First-principles data

Formula  Symmetry  System  Theory  Remark  Result  measured
CoMnS3  P21/m  (100) surface, 11.3 Å film  WC  -  density of states within about 0.2 eV of the Fermi level 0.559 states/eV per atom; spin polarisation near the Fermi level 6.17 %; largest spin moment on one atom 2.878 μB  -
orthorhombic Si5C  Cmc21, orthorhombic  N-for-C substitution (N_C), substituted fraction x = 1/6  r²SCAN  -  substitution energy -1.18 eV  -
monoclinic AlCdCuTe3  Cm, monoclinic  (0 1 0) surface plane, 6.5-Å-thick slab  WC  -  calculated band gap 0.92 eV  -
monoclinic Sn4CuAu2  C2/m, monoclinic  (0 0 1) surface plane, 11.7-Å-thick slab  r²SCAN  -  surface energy 0.57 J/m2  -
trigonal Nb5Ta4  P-3m1, trigonal  Hf-for-Ta substitution (Hf_Ta) (next to 8 Nb), substituted fraction x = 1/16  r²SCAN+rVV10  doubtful: it includes the strain energy of another functional's geometry  substitution energy 0.32 eV  -
Ta5MoC5  P1  -  r²SCAN+rVV10  -  formation energy -0.65 eV/atom  -
monoclinic NiY2Si2  C2/m, monoclinic  (0 1 0) surface plane, 8.3-Å-thick slab  vdW-DF3-opt2  -  work function 3.83 eV  -
monoclinic KGeF2I  P21/m, monoclinic  -  GGA-PBEsol  -  shear modulus (Hill average) 5.17 GPa; Young's modulus (Hill average) 13.44 GPa; highest zone-centre vibration of the computed cell 520.6 cm⁻¹; longitudinal speed of sound in a polycrystal 2.316 km/s  -
CuSnSb2  I-42d  neutral Sn vacancy, 32-atom cell  GGA-PBEsol  -  density of states within about 0.4 eV of the Fermi level 0.515 states/eV per atom  -
La2Sb  P4/nmm  (101) surface, 12.3 Å film  r²SCAN  doubtful  density of states within about 0.2 eV of the Fermi level 1.153 states/eV per atom  -
orthorhombic Zn7CdO8  Pmm2, orthorhombic  neutral Zn monovacancy (V_Zn) (site 4 of 4), 32-atom simulation cell  GGA-PBEsol  doubtful: the moment doesn't fit the electron count, so bands are partly filled on this k-mesh  net spin moment of the cell 1.429 μB; largest spin moment on one atom 0.266 μB  -
Hf3S5Te  P31m  sheet, 2 layers  HSE12  -  ionization energy 6.54 eV  -
tetragonal IrCo7Ti8  I4/mmm, tetragonal  -  r²SCAN  -  density 7.549 g/cm³; mean distance to the nearest neighbour 2.582 Å; lattice constant a 8.496 Å; lattice constant c 6.020 Å; mean distance from Ir to its 12 nearest neighbours 2.759 Å; mean distance from Co to its 12 nearest neighbours 2.734 Å  -
K2NiF4-type SnBa2O4  -  Na-for-Sn substitution (Na_Sn), substituted fraction x = 1/5  HSE  doubtful: differences from other cells or methods may come from unequal k-meshes, smearings or other settings  largest spin moment on one atom 0.861 μB  -
rhombohedral Zr4ScSe8  R-3m, rhombohedral  -  GFN1-xTB (tight binding)  doubtful: it relaxed to a cell whose proportions differ from the given one's by over 8%  density of states within about 0.4 eV of the Fermi level 2.985 states/eV per atom  -
monoclinic Ir5Mo  C2/m, monoclinic  (1 1 0) surface plane, 10.4-Å-thick slab  r²SCAN+SOC  -  density of states within about 0.2 eV of the Fermi level 0.968 states/eV per atom  -
tetragonal Au4Rh  I4/m, tetragonal  (1 1 0) surface plane, 13.5-Å-thick slab  HSEsol  -  density of states within about 0.2 eV of the Fermi level 0.490 states/eV per atom  -
hexagonal Fe3Mn3Ge2  P-6m2, hexagonal  -  r²SCAN  -  lattice constant a 5.319 Å; lattice constant c 4.261 Å  -
orthorhombic PtPu  Cmcm, orthorhombic  (0 0 1) surface plane, 12.7-Å-thick slab  DFT-LDA  doubtful: it includes the strain energy of another functional's geometry  surface energy 1.56 J/m2  -
tetragonal ZnGeAs2  P-4m2, tetragonal  Si-for-Ge substitution (Si_Ge), substituted fraction x = 1/8  r²SCAN  -  density of states within about 0.4 eV of the Fermi level 0.051 states/eV per atom  -
monoclinic SnSi7C8  C2, monoclinic  neutral C monovacancy (V_C) (site 3 of 4), relative to the pure elements, supercell of 48 atoms  HSE  doubtful: it includes the strain energy of another functional's geometry  formation energy 4.97 eV  -
orthorhombic Au2PdMg8  Immm, orthorhombic  (0 0 1) surface plane, 12.5-Å-thick slab  DFT-LDA  doubtful: it includes the strain energy of another functional's geometry  surface energy 1.25 J/m2  -
hexagonal Bi2Si3O9  P63/m, hexagonal  Se-for-Bi substitution (Se_Bi), substituted fraction x = 1/4  GGA-PBEsol  -  substitution energy 4.78 eV  -
stannite-type ZnCu2SiTe4  -  vanadium-for-Zn substitution, substituted fraction x = 1/5  r²SCAN0  doubtful: the run may have ended in a false, metastable or unconverged electronic or spin state  calculated widest gap near the Fermi level 0.977 eV; net spin moment of the cell 1 μB; largest spin moment on one atom 2.258 μB  undoped ZnCu2SiTe4 (stannite, I-42m): band gap 1.47 eV (300 K, direct)
orthorhombic GaAu5Sc6  Cmmm, orthorhombic  -  r²SCAN+SOC  -  calculated band gap 0.00 eV  -
orthorhombic AlAu  Pnma, orthorhombic  (0 1 0) surface plane, 3.5-Å-thick slab  MGGAC  doubtful  density of states within about 0.2 eV of the Fermi level 0.383 states/eV per atom  -
HgZnSeTe  Pmn21  -  Stillinger-Weber (force field)  -  bulk modulus 57 GPa  -
hexagonal GaMg2  P63/mmc, hexagonal  (0001) surface plane, 21.6-Å-thick slab  optB86b-vdW  -  work function 3.83 eV  -
monoclinic RhFe5  C2/m, monoclinic  -  r²SCAN  -  density of states within about 0.2 eV of the Fermi level 0.479 states/eV per atom; spin polarisation near the Fermi level -48.26 %; largest spin moment on one atom 2.965 μB  -
monoclinic Sn3CdO4  P21/m, monoclinic  neutral Sn-on-Cd antisite defect (Sn_Cd), relative to the pure elements, supercell of 32 atoms  r²SCAN+rVV10  -  formation energy -1.34 eV  -
orthorhombic PdYAs  Pnma, orthorhombic  (1 0 0) surface plane, 6.9-Å-thick slab  GGA-PBEsol  -  surface energy 1.52 J/m2  -
monoclinic In4AsSb3  C2/m, monoclinic  (0 1 0) surface plane, 8.3-Å-thick slab  DFT-LDA  -  density of states within about 0.2 eV of the Fermi level 0.552 states/eV per atom  -